{"formula": "InSb", "case": "(1 1 0) face, 9.2 Å film", "xc": "revPBE", "EA [eV]": 3.47, "experiment": "electron affinity 4.59 eV (single crystal, (110) face, photoelectric threshold minus gap)"}
{"formula": "Ge4S2SeTe", "sg": "No. 8", "case": "(0 1 0) face, 9.9 Å film", "xc": "HSE06@PBE", "EA [eV]": 3.87}
{"formula": "Br2KTl", "sg": "No. 164", "case": "(11-20) face, 9.0 Å film", "xc": "HSE06@PBE", "EA [eV]": 2.09}
{"formula": "InBi", "sg": "F-43m", "case": "(110) surface, 9.7 Å film", "xc": "r2SCAN meta-GGA", "EA [eV]": 3.98}
{"formula": "HfO4Si", "sg": "No. 65", "case": "(0 1 0) face, 12.9 Å film", "xc": "GGA-PBE", "EA [eV]": 5.49}
{"formula": "MnP2S2Se4Sn", "case": "atomically thin sheet", "xc": "DFT-LDA", "EA [eV]": 4.56}
{"formula": "MgSe2Zn", "sg": "No. 186", "case": "(10-10) face, 3.6 Å film", "xc": "HSE06 hybrid DFT", "EA [eV]": 3.12}
{"formula": "Sb4SeTe5", "sg": "C2/m", "case": "sheet, 2 layers", "xc": "HSE06@PBE", "EA [eV]": 4.23}